Calculated properties

- aniline adsorbed on GaN(0001), with three Cl for every four top Ga atoms, 0.95 intact molecules per nm²: RPBE-D3//r²SCAN+rVV10 (remark: not checked against measurements; the slab has an unscreened polarization field; a bond of the surface opens) E_ads (negative for stable adsorption) -0.55 eV
- Ga-Zn-O in the amorphous phase (Ga:Zn at. ratio 2:1), Ga atom (bonded to 4 O; 2.37 Å from the defect) at interstitial H (charge +1; as a hydroxyl; nearest metals Ga at 2.4 Å, Zn at 2.5 Å, Ga at 2.5 Å, Ga at 2.6 Å and Zn at 3.3 Å): LAK on r²SCAN geometries (remark: such values missed their lab check; a learned potential made the glass) ⁷¹Ga NMR quadrupolar coupling parameter C_Q 18.3 MHz
- amorphous In-Ga-Zn oxide (In:Ga:Zn = 2:1:3), H on metal at an O vacancy holding two H (charge +2): HSE06 on r²SCAN geometries (remark: such values missed their lab check, which had only other elements; a learned potential made the glass; some sites include a lasting rearrangement of the glass) absolute ²H quadrupole coupling constant C_Q, averaged over 7 sites 0.054 MHz, unsigned quadrupolar coupling C_Q of the ²H nucleus, lowest value among 7 sites 0.029 MHz, max abs(C_Q) for ²H over 7 sites 0.068 MHz, 1σ spread in the magnitude of C_Q(²H) across 7 sites 0.013 MHz
- SH added to a Si dangling bond backed by two N and one O, near the interface between Si₂N₂O and the (001) face of Si, depth in a-Si₂N₂O = 3.4 Å, relative to interface 2: HSE06 (remark: one site in one model; the site was built around H, so may be tight; a lower structure may be missing; its depth differs with its charge; not checked against measurements) passivation reaction energy (negative if exothermic) exchanging atoms with orthorhombic S8 and H2 molecules (Fermi level at mid-gap of Si) 1.28 eV, passivation reaction energy ΔEr (products minus reactants, H₂S source, 1/2 H₂ by-product, EF at mid-gap of Si) 1.71 eV
- cubic C (Fd-3m), S replacing C at the 90° Lomer dislocation, Burgers vector 1/2⟨110⟩, line along ⟨110⟩, glide plane (001), core structure: 5/7 ring, one defect per 10.1 Å of line: HSE06 on r²SCAN geometries (remark: not checked against measurements; the crystal between the cell's cores is strongly sheared) equilibrium charge state q at the dislocation core for EF = E_VBM + Eg/2 0.00 e, most stable charge state in the bulk with the Fermi level at mid-gap 1 e, core-site defect level (+2/+1) above bulk Ev 0.51 eV, core-site defect level (+1/0) above bulk Ev 1.97 eV, core-site defect level (0/-1) above bulk Ev 3.85 eV, (+2/+1) transition level above the bulk valence band maximum for the defect in bulk material 2.45 eV
- beta-Ga2O3 (C2/m), Li on Ga's site next to Zr on Ga's site, charge 0, spin 1/2, on the Ga site with 4 O at a mean 1.84 Å and the Ga site with 6 O at a mean 2.00 Å, about C1 symmetry, nucleus: Ga with 6 O at 1.92 to 2.07 Å, 2.0 Å from the atom with the most spin: DD-PBE0 on HSE06 geometries (remark: the isotropic part lacks core polarization) A_iso(⁶⁹Ga) -57.1 MHz, axial hyperfine coupling constant b of ⁶⁹Ga (with A∥ = a + 2b) -0.46 MHz
- monoclinic ZrO₂ (P2₁/c), Hf substituting for Zr complexed with Ge substituting for Zr, charge -1, spin 1/2, about C1 symmetry, nucleus: O with 3 Zr at 2.09 to 2.17 Å, 2.58 Å from the atom with the most spin: r²SCAN on HSE06 geometries (remark: this charge is never the stable one; in a test radical the isotropic part was over 25% off the all-electron value) isotropic ¹⁷O HFCC -59.4 MHz, anisotropic ¹⁷O hyperfine coupling constant b (A∥ = a + 2b) -9.47 MHz
- elementary step NiCl₂* → NiCl* + Cl* over Al/Ni-terminated NiAl(110) with 12.8 Al adatoms per nm², simulation cell of 0.94 nm² in the surface plane: r²SCAN+rVV10//rev-vdW-DF2 (remark: the same calculation in rev-vdW-DF2 missed its lab check on clean surfaces' barriers) transition-state energy referenced to the vapor-phase reactant -3.67 eV, transition-state energy relative to that on the clean surface, both referenced to the gas phase -1.11 eV
- Hf_Si in the vicinity of the HfO₂/Si(001) interface, d = 0.4 Å into a-HfO₂ from the lower Si(001) interface (interface 2), site bonded to 2×O + 2×Si: HISS (remark: one site in one model; one charge is only metastable; includes a wider rearrangement of the stack; the same calculation in HSE06 missed its lab check) Et − Ev (0/-1), Si 1.88 eV
- 4H-SiC, interstitial O complexed with Be substituting for Si, 4H polytype, charge -1, spin 1/2, on the quasi-cubic site of Si, about Cs symmetry, nucleus: C with 4 Si at 1.85 to 1.90 Å, 2.82 Å from the atom with the most spin, mean of 2 alike: HSE06 ¹³C isotropic hyperfine parameter a_iso 11.6 MHz, axial component b of the carbon-13 hyperfine tensor (A∥ = a + 2b) 2.46 MHz, integrated spin magnetization in the atom's Voronoi volume 0.021 electrons, spin-up minus spin-down s occupation in the atom's PAW sphere 0.002 electrons, atomic p spin population ρp (PAW sphere) 0.011 electrons
- substitutional N on an O site with added H near the amorphous Al₂O₃/amorphous InGa₃Zn₂O₈ interface, depth in a-InGa₃Zn₂O₈ = 0.2 Å, relative to interface 1: r2SCAN (remark: one site in one model; a nearby site is lower; a lower state of another sort isn't counted; includes a wider rearrangement of the stack; an unsure charge correction; the passivant doesn't stay bonded at the defect; not checked against measurements) Eb(H) at constant q = +5 (vs. free H atom, Eb > 0 means bound) 4.55 eV
- RhCl(CO) adsorbed on the Rh(100) surface: rev-vdW-DF2 minimum Rh(ads)-Rh(surf) bond distance 2.63 Å, d(C_ads–Rh_surf), shortest 1.98 Å, d(Cl_ads–Rh_surf), shortest 2.40 Å, d_Rh–C of the adsorbed species 1.97 Å, d_C–O of the adsorbed species 1.18 Å, d_Rh–Cl of the adsorbed species 2.33 Å
- alpha-quartz SiO₂ (P3₂21), Al substituting for Si complexed with Al substituting for Si, most favourable atomic arrangement for each defect charge: DD-r²SCAN (remark: the supercell may bias an open shell's anisotropy; not checked against measurements) formation energy shift per percent of tensile biaxial (001) strain, q = +1, at EF = EV -114 meV/%, strain sensitivity of the defect formation energy under [100] uniaxial tensile stress, signed minimum over orientations (q = +1, Fermi level at VBM) -73 meV/%, max. dE_f/dε over orientations (uniaxial stress ∥ [100], tensile ε > 0, q = +1, EF = E_VBM) -1 meV/%
- •Si≡C3 defect near the SiO₂/4H-SiC(11-20) interface, 0.8 Å into the 4H-SiC from interface 2, total charge -1, reaction: Si-H → H in one of that atom's back bonds: HSE06 + transition-state theory with a kT/h prefactor (remark: one path at one site in one model; this method missed its lab check) log10 of the ZPE-corrected reverse rate constant in s⁻¹ at 125 °C 10.9, log10 of the ZPE-corrected reverse rate constant in s⁻¹ at 400 °C 12.0
- In-Zn-O in the amorphous phase (In:Zn at. ratio 2:1), O atom (bonded to 1 In and 2 Zn; 3.78 Å from the defect) at interstitial H (charge +1; as a hydroxyl; nearest metals Zn at 2.3 Å, In at 2.6 Å, In at 2.7 Å, In at 2.7 Å and In at 2.8 Å): LAK on r²SCAN geometries (remark: such values missed their lab check; a learned potential made the glass; the structure isn't a minimum in HSE06) ¹⁷O NMR quadrupolar coupling parameter C_Q 4.23 MHz
- In-Zn-O in the amorphous phase (In:Zn at. ratio 5:1), O atom (neighbours In at 2.05 Å (which has 4 O), In at 2.07 Å (5 O), In at 2.11 Å (5 O); 2.75 Å from the defect) at an O vacancy (charge 0; the missing O was bonded to 3 In; nearest metals In at 1.9 Å, In at 2.5 Å, In at 2.5 Å, In at 3.1 Å and In at 3.3 Å), 1 eV broadening, energies calibrated against the measured ZnO peak: r²SCAN with half a core hole (remark: such values missed their lab check; a learned potential made the glass; it may ionize in a larger cell) photon energy at which the O K-edge absorption cross section first reaches 0.25 Mb 531.33 eV, O K-edge XAS centroid (528–548 eV) 538.42 eV, X-ray absorption peak energy Ep (O K edge, 1st of 5 peaks) 533.6 eV, photon energy of O K-edge absorption peak 2 of 5 536.0 eV, energy of the 3rd of 5 peaks in the O K-edge XAS spectrum 538.4 eV, oxygen K-edge absorption peak energy (4th of 5 peaks) 539.8 eV
- cubic BAs (F-43m), Sb substituting for B, most favourable atomic arrangement for each defect charge: HSE06 (remark: not checked against measurements) (+2/+1) charge transition level above the VBM at -1.5% hydrostatic volume change 0.989 eV, (+2/+1) charge transition level above the VBM at +1.5% hydrostatic volume change 0.991 eV, (+2/+1) transition level above the valence band maximum under -2% biaxial (001) in-plane strain, for the lowest-energy orientation 0.858 eV, (+2/+1) transition level above the valence band maximum under +2% biaxial (001) in-plane strain, for the lowest-energy orientation 0.777 eV, thermodynamic transition level (+2/+1) relative to the valence band maximum, uniaxial stress along [110] giving -1% strain, energetically preferred orientation 0.904 eV, thermodynamic transition level (+2/+1) relative to the valence band maximum, uniaxial stress along [110] giving +1% strain, energetically preferred orientation 0.916 eV
- clean W(110) surface, Cl atom (bonded to 3 W of the surface) of the adsorbed product of the step BCl3 → BCl2* + Cl*, surface coverage 0.88 nm⁻²: r²SCAN ΔSCF on r²SCAN+rVV10 geometries (remark: its lab check passed, but had no case like this; the product may have lower forms) Cl 2p3/2 core-level binding energy (CLBE, Fermi-level reference, aligned to one measured peak) 199.64 eV
- O vacancy with added S near the amorphous HfO₂/amorphous In₂O₃ interface, depth in a-HfO₂ = 0.0 Å, relative to interface 1: r2SCAN (remark: one site in one model; a metastable level in HSE06; the glass itself may hold the carrier; includes a wider rearrangement of the stack; its depth differs with its charge; the same calculation in HSE06 missed its lab check) thermodynamic transition level ε(+3/+2) relative to the valence band maximum of amorphous In₂O₃ 0.19 eV
- wurtzite BeO (P63mc), B on Be's site next to B on Be's site, charge -2, C1 symmetry: HSE06 at r²SCAN's lattice length of the shortest B–O bond at the defect center 1.393 Å, 2nd shortest B–O bond length at the defect 1.435 Å
- hydroxylated anatase TiO₂ (001) facet with 4.7 singly coordinated OH groups per nm², Si atom (in Cl3Si; bonded to 3 Cl, and to O of the surface) of the adsorbed product of the step O-H* + SiCl4 → O-SiCl3* + HCl, surface coverage 0.78 nm⁻²: r²SCAN+rVV10 (remark: the real surface's full reconstruction is left out; the product may have lower forms) shortest Si–Cl bond length 2.02 Å, longest Si–Cl bond length 2.05 Å, Si–O bond length to the surface 1.61 Å, height above the topmost non-hydrogen atom of the adsorbate-free surface 1.6 Å
- reaction Ru(cymene)(chd)* → Ru(cyclo[C(CH(CH3)2)CHCHC(CH2)CHCH])(chd)* + H* on Ru(0001) precovered with 7.5 O per nm², 1.59 nm² cell, chd: 1,3-cyclohexadiene, cymene: p-cymene: optB88-vdW//rev-vdW-DF2 (remark: the same calculation in rev-vdW-DF2 missed its lab check on clean surfaces' barriers; any barrier to entering the layer is left out) transition-state energy referenced to the vapor-phase reactant -0.76 eV
- amorphous-phase WO₃, reaction W-O + NH3 → W-NH2 + H-O of one molecule with one W-O bond, typical site: r(W–O) = 1.69 Å, attacked W bonded to 6 O, leaving O bonded to 1 W: rev-vdW-DF2 on r²SCAN+rVV10 geometries (remark: barely checked against measurements; a learned potential made the glass; other bonds change too; its cells are open ones, with large voids; probably about 0.2 eV too low, to judge by coupled cluster on molecules; the search is unsure in glasses with a metal; includes the molecule's move from another atom, where it may react more easily; the attacked bond doesn't fully break) energy barrier relative to the most stable pre-reaction complex at the bond 2.11 eV
- Ta2AlC (P63/mmc), In on C's site: PBEsol on r²SCAN geometries (remark: not checked against measurements) In impurity formation energy, referenced to bulk In and diamond 9.36 eV